crystal & symmetry & method & result \\
\hline
Cs$_3$InBr$_6$ & P4$_2$/m & r²SCAN+rVV10 shifted to the HSE06 gap & static refractive index n(0) 1.81; high-frequency dielectric constant ε$_∞$ 3.28; refractive index at a wavelength of 589 nm 1.85; static electronic birefringence 0.007; birefringence at 589 nm 0.007; Abbe number 27 \\
CuAsF$_6$ & C2/m & r2SCAN & V$_{zz}$ at the Cu nucleus 0.80 ×10²¹ V/m²; Cu-site field-gradient asymmetry parameter 0.14; size of the Cu NMR quadrupolar coupling C$_Q$ 4.25 MHz; highest zero-field quadrupole resonance frequency of the Cu nuclei 2.13 MHz; V$_{zz}$ at the As nucleus 0.088 ×10²¹ V/m²; As-site field-gradient asymmetry parameter 0.75 \\
BaTiS$_4$ & C2/c & r²SCAN+rVV10 & formation energy relative to the convex hull 128 meV per atom; E$_{coh}$ 4.76 eV/atom; density 3.16 g cm⁻³ \\
LiPb$_2$IO$_6$ & C2/m & r2SCAN & V$_{zz}$ at the I nucleus -0.85 ×10²¹ V/m²; I-site field-gradient asymmetry parameter 0.44; size of the I NMR quadrupolar coupling C$_Q$ 14.2 MHz; highest zero-field quadrupole resonance frequency of the I nuclei 4.11 MHz \\
Y$_2$Ni$_4$CuSb$_3$ & P$\bar{4}$m2 & r2SCAN & density 7.82 g cm⁻³ \\
Bi$_4$Sb$_2$S$_9$ & C2/c & r²SCAN+rVV10 & pressure derivative of the band gap -154 meV/GPa; calculated dE_g/d ln V 3.90 eV; hydrostatic bulk modulus 25.4 GPa \\
V$_2$Te$_3$ & C2/m & r²SCAN+rVV10 & cell volume per atom 24 Å³ per atom \\
CaLaCu$_2$Si$_2$ & P$\bar{3}$m1 & r2SCAN & 3p orbital population per Si atom (occupied states) 3.6; band center ε_3p − E$_F$ of occupied Si states -1.98 eV \\
Sc$_2$HfVO$_6$ & R3 & r²SCAN+U & average QTAIM atomic volume of Sc 8.6 Å³; average QTAIM atomic volume of Hf 10.1 Å³; average QTAIM atomic volume of V 10.2 Å³; average QTAIM atomic volume of O 13.4 Å³ \\
FrPd$_2$F$_5$ & Imma & r²SCAN shifted to the HSE06 gap & refractive index for 589 nm light polarised parallel to the a-axis 1.79; index of refraction along b at a wavelength of 589 nm 1.91; refractive index at 589 nm for light polarized along c 1.89 \\
WRu$_3$ & Pm$\bar{3}$m & r2SCAN & V$_{zz}$ at the W nucleus 0.00 ×10²¹ V/m²; V$_{zz}$ at the Ru nucleus 0.74 ×10²¹ V/m²; Ru-site field-gradient asymmetry parameter 0.00; size of the Ru NMR quadrupolar coupling C$_Q$ 8.18 MHz; highest zero-field quadrupole resonance frequency of the Ru nuclei 2.45 MHz \\
Ba$_2$BiCu$_3$O$_6$ & P4/mmm & r2SCAN & cell volume per atom 15 Å³ per atom \\
Zr$_2$PtAl$_2$ & P4/mbm & r2SCAN & L* 77; a* (CIELAB colour) -1; b* value 3; metric chroma C*$_{ab}$ 3 \\
AgCuPdO4 & Imma & r2SCAN & Ag local moment -0.05 μB; Cu local moment 0.15 μB \\
Na9Co2O7 & Pca21 & r²SCAN+U shifted to the HSE06 gap & refractive index for 589 nm light polarised parallel to the a-axis 1.78; index of refraction along b at a wavelength of 589 nm 1.79; refractive index at 589 nm for light polarized along c 1.78 \\
YBiRuO$_6$ & P$\bar{3}$1c & r2SCAN & ω$_p$ 1.37 eV; root-mean-square Fermi velocity 2.05 ×10⁵ m/s; ρ$_0$ × λ 68.6 ×10⁻¹⁶ Ω m²; ω$_p$,min 1.17 eV; Drude plasma energy (maximum over directions) 1.46 eV; resistivity–mean free path product along the best axis 66.8 ×10⁻¹⁶ Ω m² \\